Simulation summary

PBEsol+DMFT gives P_N (site 1 of 3) in Hf3Cr2C2N3 (#160) (1 out of 12) a largest lasting moment of a d shell in the paramagnet of 2.127 μB and a largest instantaneous moment of a d shell of 2.652 μB.

PBEsol+DMFT predicts that Rh_Al in manganese aluminum (#221) (1 out of 16) has a largest lasting moment of a d shell in the paramagnet of 2.723 μB and a largest instantaneous moment of a d shell of 3.077 μB.

PBEsol+DMFT predicts that the TiMnSb (001) surface (#129) (film thickness 6.0 Å) has a largest lasting moment of a d shell in the paramagnet of 0.249 μB, a largest instantaneous moment of a d shell of 1.976 μB and a mass enhancement of the quasiparticles of 1.324.

PBEsol+DMFT gives Co3CuN (Pm-3m) a largest lasting moment of a d shell in the paramagnet of 0.803 μB and a largest instantaneous moment of a d shell of 1.578 μB.

PBEsol+DMFT gives CoFe (#187) a largest lasting moment of a d shell in the paramagnet of 1.602 μB and a largest instantaneous moment of a d shell of 2.312 μB.

PBEsol+DMFT gives D019 Ti3Sn (#194) a largest lasting moment of a d shell in the paramagnet of 0.261 μB and a largest instantaneous moment of a d shell of 1.694 μB.

PBEsol+DMFT gives Ti6PtSn (#200) a largest lasting moment of a d shell in the paramagnet of 0.192 μB and a largest instantaneous moment of a d shell of 1.664 μB.

PBEsol+DMFT predicts that RuNi2Cu (R3m) has a largest lasting moment of a d shell in the paramagnet of 0.282 μB, a largest instantaneous moment of a d shell of 1.555 μB and a mass enhancement of the quasiparticles of 1.784.

PBEsol+DMFT gives neutral Vac_Ta in LiTaCoAl (#216) (32 atoms per supercell) a largest lasting moment of a d shell in the paramagnet of 0.159 μB and a largest instantaneous moment of a d shell of 1.417 μB.

PBEsol+DMFT gives As substituting for Sb in Hf3Ti7Ga3Sb3 (P-62m) (1 in 6) a largest lasting moment of a d shell in the paramagnet of 0.234 μB and a largest instantaneous moment of a d shell of 1.657 μB.

PBEsol+DMFT gives MgTi2Co3 (#123) a largest lasting moment of a d shell in the paramagnet of 0.364 μB, a largest instantaneous moment of a d shell of 1.614 μB and a mass enhancement of the quasiparticles of 1.552.

PBEsol+DMFT predicts that Ga_Fe (next to 8 Fe) in Fe11Si5 (#221) (1 out of 22) has a largest lasting moment of a d shell in the paramagnet of 2.352 μB and a largest instantaneous moment of a d shell of 2.613 μB.

PBEsol+DMFT predicts that Te_S (next to 1 Ta and 2 V) in Ta2WVS8 (#25) (1 out of 16) has a largest lasting moment of a d shell in the paramagnet of 0.874 μB and a largest instantaneous moment of a d shell of 1.964 μB.

PBEsol+DMFT gives Mg2NiBr6 (C2/m) a largest lasting moment of a d shell in the paramagnet of 1.884 μB and a largest instantaneous moment of a d shell of 1.916 μB.

PBEsol+DMFT predicts that Na substituting for K in KTiF2Cl2 (P4/mmm) (1 in 4) has a largest lasting moment of a d shell in the paramagnet of 0.978 μB and a largest instantaneous moment of a d shell of 1.260 μB.

PBEsol+DMFT gives Co_Sn in NaCl-type tin(II) selenide (with 3.7% cobalt) a largest lasting moment of a d shell in the paramagnet of 1.820 μB and a largest instantaneous moment of a d shell of 1.902 μB.

PBEsol+DMFT predicts that the (110) surface of Ir4CoAl5 (P4/mmm) (4.2 Å film) has a largest lasting moment of a d shell in the paramagnet of 0.833 μB, a largest instantaneous moment of a d shell of 1.514 μB and a mass enhancement of the quasiparticles of 1.765.

PBEsol+DMFT predicts that Zr4Ir3Co (#6) has a largest lasting moment of a d shell in the paramagnet of 0.153 μB, a largest instantaneous moment of a d shell of 1.437 μB and a mass enhancement of the quasiparticles of 1.080.

PBEsol+DMFT gives neutral Vac_Nb (next to 3 Mo, 6 Nb, 1 Ta and 4 W) in ordered Ta0.25Nb0.75W0.75Mo0.25 (#160) (32 atoms per supercell) a largest lasting moment of a d shell in the paramagnet of 0.139 μB and a largest instantaneous moment of a d shell of 1.753 μB.

PBEsol+DMFT gives Mn2CoGa (#216) a largest lasting moment of a d shell in the paramagnet of 3.245 μB and a largest instantaneous moment of a d shell of 3.477 μB.

PBEsol+DMFT gives NbAu2 (#65) a largest lasting moment of a d shell in the paramagnet of 0.135 μB, a largest instantaneous moment of a d shell of 1.776 μB and a mass enhancement of the quasiparticles of 1.121.

PBEsol+DMFT gives Mg2Rh4AlSi (#123) a largest lasting moment of a d shell in the paramagnet of 0.016 μB, a largest instantaneous moment of a d shell of 1.079 μB and a mass enhancement of the quasiparticles of 1.084.

PBEsol+DMFT gives the TiRhCu2 (100) surface (#139) (film thickness 5.3 Å) a largest lasting moment of a d shell in the paramagnet of 0.321 μB, a largest instantaneous moment of a d shell of 1.679 μB and a mass enhancement of the quasiparticles of 1.210.

PBEsol+DMFT predicts that Br_S (site 3 of 4) in ZrVS4 (#7) (1 out of 16) has a largest lasting moment of a d shell in the paramagnet of 1.517 μB and a largest instantaneous moment of a d shell of 2.156 μB.

PBEsol+DMFT gives a (001) thin film of VSiO3 (thickness ≈ 10 Å, indices referred to the ordered cell) (remark: not the ground state) a largest lasting moment of a d shell in the paramagnet of 2.926 μB and a largest instantaneous moment of a d shell of 3.006 μB.

PBEsol+DMFT gives Fe2CoSi (#139) a largest lasting moment of a d shell in the paramagnet of 1.006 μB, a largest instantaneous moment of a d shell of 1.871 μB and a mass enhancement of the quasiparticles of 2.590.

PBEsol+DMFT predicts that the VMoTaO6 (100) surface (#113) (film thickness 9.5 Å) has a largest lasting moment of a d shell in the paramagnet of 0.948 μB and a largest instantaneous moment of a d shell of 1.792 μB.

PBEsol+DMFT predicts that TiMo8 (#12) has a largest lasting moment of a d shell in the paramagnet of 0.082 μB, a largest instantaneous moment of a d shell of 1.752 μB and a mass enhancement of the quasiparticles of 1.101.

PBEsol+DMFT gives V3Te2 (#139) a largest lasting moment of a d shell in the paramagnet of 0.229 μB, a largest instantaneous moment of a d shell of 1.937 μB and a mass enhancement of the quasiparticles of 1.298.

PBEsol+DMFT gives Tl substituting for Al (13-fold site) in MnNi2Al3 (P4/mmm) (1 in 12) a largest lasting moment of a d shell in the paramagnet of 2.776 μB and a largest instantaneous moment of a d shell of 3.120 μB.

PBEsol+DMFT predicts that the (110) surface of Ta2MnFe (Fm-3m) (6.4 Å film) has a largest lasting moment of a d shell in the paramagnet of 1.415 μB, a largest instantaneous moment of a d shell of 2.402 μB and a mass enhancement of the quasiparticles of 1.993.

PBEsol+DMFT predicts that alpha-nickel molybdate (#12) has a largest lasting moment of a d shell in the paramagnet of 1.833 μB and a largest instantaneous moment of a d shell of 1.887 μB.